Simulation summary

half-Heusler LuNiBi, p-type carriers by r²SCAN+SOC (remark: The undoped crystal's own electrons and holes change the coefficient by 10 μV/K or more up to 10¹⁹ per cm³ at 300 K, up to 10²⁰ at 600 K and up to 10²⁰ at 900 K, and the second set's often at heavier doping and lower temperature too. Those values, of which some even have their sign reversed, hang on the gap, and on giving electrons and holes the same relaxation time. HSE06 gives these bands a gap of 0.09 eV) -> largest ratio of power factor to scattering time at room temperature 5.7 ×10¹⁰ W/(m K² s), largest ratio of power factor to scattering time at 600 K 16 ×10¹⁰ W/(m K² s), largest ratio of power factor to scattering time at 900 K 27 ×10¹⁰ W/(m K² s)
orthorhombic CuInSeS (I212121, No. 24), p-type carriers by r²SCAN+SOC (remark: The undoped crystal's own electrons and holes change the coefficient by 10 μV/K or more up to 10¹⁸ per cm³ at 300 K, up to 10¹⁹ at 600 K and up to 10²⁰ at 900 K, and the second set's often at heavier doping and lower temperature too. Those values, of which some even have their sign reversed, hang on the gap, and on giving electrons and holes the same relaxation time. r2SCAN usually makes a gap too narrow. HSE06 gives these bands a gap of 0.97 eV) -> largest ratio of power factor to scattering time at room temperature 16 ×10¹⁰ W/(m K² s), largest ratio of power factor to scattering time at 600 K 42 ×10¹⁰ W/(m K² s), largest ratio of power factor to scattering time at 900 K 61 ×10¹⁰ W/(m K² s)
triclinic ordered Ge0.1875Si0.8125 (P1, No. 1), n-type conduction by HSE06+SOC -> largest ratio of power factor to scattering time at room temperature 16 ×10¹⁰ W/(m K² s), largest ratio of power factor to scattering time at 600 K 37 ×10¹⁰ W/(m K² s), largest ratio of power factor to scattering time at 900 K 63 ×10¹⁰ W/(m K² s)
orthorhombic AuAlTe2 (Pccm, No. 49), n-type conduction by HSE06+SOC -> largest ratio of power factor to scattering time at room temperature 2.4 ×10¹⁰ W/(m K² s), largest ratio of power factor to scattering time at 600 K 6.7 ×10¹⁰ W/(m K² s), largest ratio of power factor to scattering time at 900 K 14 ×10¹⁰ W/(m K² s)
trigonal Bi4As2S3 (P-3m1, No. 164), p-type carriers by r²SCAN+SOC (remark: The undoped crystal's own electrons and holes change the coefficient by 10 μV/K or more up to 10¹⁹ per cm³ at 300 K, up to 10²⁰ at 600 K and up to 10²⁰ at 900 K, and the second set's often at heavier doping and lower temperature too. Those values hang on the gap, and on giving electrons and holes the same relaxation time. r2SCAN usually makes a gap too narrow. HSE06 gives these bands a gap of 0.10 eV) -> peak relaxation-time-normalized power factor at room temperature with S at least 100 μV K⁻¹ in absolute value 17 ×10¹⁰ W/(m K² s)
rhombohedral As2Se3 (arsenic triselenide) (R-3m, No. 166), n-type conduction by HSE06+SOC -> peak relaxation-time-normalized power factor at room temperature with S at least 100 μV K⁻¹ in absolute value 9.7 ×10¹⁰ W/(m K² s), peak relaxation-time-normalized power factor at 600 K with S at least 100 μV K⁻¹ in absolute value 29 ×10¹⁰ W/(m K² s)
Y3ScO6 (R-3), holes by HSE06+SOC (remark: The holes are so heavy that they may hop rather than move in bands, which the calculation assumes) -> largest ratio of power factor to scattering time at room temperature 13 ×10¹⁰ W/(m K² s), largest ratio of power factor to scattering time at 600 K 16 ×10¹⁰ W/(m K² s), largest ratio of power factor to scattering time at 900 K 16 ×10¹⁰ W/(m K² s)
In2AsP (P-4m2), holes by HSE06+SOC -> largest ratio of power factor to scattering time at room temperature 8.8 ×10¹⁰ W/(m K² s), largest ratio of power factor to scattering time at 600 K 31 ×10¹⁰ W/(m K² s), largest ratio of power factor to scattering time at 900 K 61 ×10¹⁰ W/(m K² s)
triclinic LaNbO3(TeO3) (P-1, No. 2), n-type conduction by HSE06+SOC (remark: The electrons are so heavy that they may hop rather than move in bands, which the calculation assumes) -> largest ratio of power factor to scattering time at room temperature 6.6 ×10¹⁰ W/(m K² s), largest ratio of power factor to scattering time at 600 K 6.9 ×10¹⁰ W/(m K² s), largest ratio of power factor to scattering time at 900 K 7.4 ×10¹⁰ W/(m K² s)
CsS3 (P-1), electrons by r²SCAN+SOC -> largest ratio of power factor to scattering time at room temperature 4.6 ×10¹⁰ W/(m K² s), largest ratio of power factor to scattering time at 600 K 7.4 ×10¹⁰ W/(m K² s), largest ratio of power factor to scattering time at 900 K 11 ×10¹⁰ W/(m K² s)
MoAl3 (C2/m), holes by r²SCAN+SOC (remark: The undoped crystal's own electrons and holes change the coefficient by 10 μV/K or more up to 10²⁰ per cm³ at 300 K, up to 10²¹ at 600 K and up to 10²¹ at 900 K, and the second set's often at heavier doping and lower temperature too. Those values, of which some even have their sign reversed, hang on the overlap, and on giving electrons and holes the same relaxation time. HSE06 gives these bands a gap of 0.09 eV) -> largest ratio of power factor to scattering time at room temperature 6.2 ×10¹⁰ W/(m K² s), largest ratio of power factor to scattering time at 600 K 7.8 ×10¹⁰ W/(m K² s), largest ratio of power factor to scattering time at 900 K 6.1 ×10¹⁰ W/(m K² s)
rhombohedral Hf2Ru3Sb2 (R3m, No. 160), n-type conduction by r²SCAN+SOC (remark: The undoped crystal's own electrons and holes change the coefficient by 10 μV/K or more up to 10¹⁹ per cm³ at 600 K and up to 10²⁰ at 900 K, and the second set's often at heavier doping and lower temperature too. Those values, of which some even have their sign reversed, hang on the gap, and on giving electrons and holes the same relaxation time. HSE06 gives these bands a gap of 1.05 eV) -> largest ratio of power factor to scattering time at room temperature 39 ×10¹⁰ W/(m K² s), largest ratio of power factor to scattering time at 600 K 50 ×10¹⁰ W/(m K² s), largest ratio of power factor to scattering time at 900 K 51 ×10¹⁰ W/(m K² s)